DFT results

MgAuF5 (space group P-1), neutral Mg interstitial, 28-atom cell; HISS; calculated gap between the highest occupied and lowest unoccupied levels: 2.878 eV
Hg2GeSiAs4 (space group I-4), substitutional Ag impurity at the Hg site (Ag_Hg) (site 1 of 2), 1 in every 8 substituted; HSE06 hybrid DFT; calculated gap between the highest occupied and lowest unoccupied levels: 0.000 eV